DFT results

Rb2Bi3 (space group Fmmm) was studied in GGA-PBE, where its density of states within about 0.2 eV of the Fermi level equals 0.307 states/eV per atom.
Within WC, ZrTi2Ta2N5 (space group R3m) is found to have a density of states within about 0.2 eV of the Fermi level of 0.421 states/eV per atom.
Within GGA-PBEsol, TiMoN2 (space group P-3m1) is found to have a density of states within about 0.2 eV of the Fermi level of 0.270 states/eV per atom and a mean Fermi velocity of 3.698 10⁵ m/s.
Within PBE+D3(BJ), InAgO$_2$ (space group P4/mmm, tetragonal) (remark: doubtful) is found to have a density of states within about 0.2 eV of the Fermi level of 0.281 states/eV per atom.
Within LDA, PtNi3GeSi3 (space group Pm) (+2.4% biaxial strain in the (010) plane) is found to have a density of states within about 0.2 eV of the Fermi level of 0.348 states/eV per atom.
CoAl5 (space group P4/mmm) was studied in GGA-PBEsol, where its density of states within about 0.2 eV of the Fermi level equals 0.425 states/eV per atom.
Within GGA-PBEsol, Li2TaO2 (space group P-3m1) is found to have a density of states within about 0.2 eV of the Fermi level of 0.176 states/eV per atom.
Within r²SCAN, BaCaMn2Bi4 (space group P4mm) (remark: not the ground state; doubtful) is found to have a density of states within about 0.2 eV of the Fermi level of 0.492 states/eV per atom.
Pt2Co2SiGe3 (space group Pm) was studied in revTPSS, where its density of states within about 0.2 eV of the Fermi level equals 0.203 states/eV per atom.
Within LDA, Ni$_3$Co$_3$Mg$_2$C$_2$ (space group Pmmm, orthorhombic) is found to have a density of states within about 0.2 eV of the Fermi level of 0.577 states/eV per atom and an energy relative to the P-4m2 order of -7.182 meV/atom.
KB$_2$C$_6$ (space group Amm2, orthorhombic) was studied in PBE+D3, where its density of states within about 0.2 eV of the Fermi level equals 0.228 states/eV per atom.
Within GGA-PBE, CrHfN$_2$ (space group P4/mmm, tetragonal) is found to have a density of states within about 0.2 eV of the Fermi level of 0.350 states/eV per atom, a mean Fermi velocity of 5.737 10⁵ m/s, a spin polarisation near the Fermi level of 23.07 %, a shear modulus (Hill average) of 158.9 GPa, a Young's modulus (Hill average) of 390.2 GPa and an elastic constant C11 of 465.2 GPa.
Within GGA-PBEsol, Sn$_8$AuSb (space group C222, orthorhombic) (+4.5% biaxial strain in the (100) plane, other dimensions held) (remark: doubtful) is found to have a density of states within about 0.2 eV of the Fermi level of 0.540 states/eV per atom.
Within GGA-PBEsol, Sn$_4$AuPdSb$_4$ (space group C222, orthorhombic) (+2.4% uniaxial strain along [010], other dimensions held) (remark: doubtful) is found to have a density of states within about 0.2 eV of the Fermi level of 0.507 states/eV per atom and an energy relative to the unstrained cell of 4.295 meV/atom.
PbSn (space group R-3m) was studied in GGA-PBE, where its density of states within about 0.2 eV of the Fermi level equals 0.538 states/eV per atom, its mean Fermi velocity equals 12.73 10⁵ m/s and its energy relative to the P2/c structure equals -48.73 meV/atom.
Within GGA-PBEsol, ZnCoTe$_2$ (space group R3m, rhombohedral) (+3% uniaxial strain along [1-100]) is found to have a density of states within about 0.2 eV of the Fermi level of 0.687 states/eV per atom, a mean Fermi velocity of 3.421 10⁵ m/s, a spin polarisation near the Fermi level of -12.69 %, a largest spin moment on one atom of 1.319 μB, an energy relative to the unstrained cell of 3.459 meV/atom and a uniaxial stress, positive in tension of 1.570 GPa.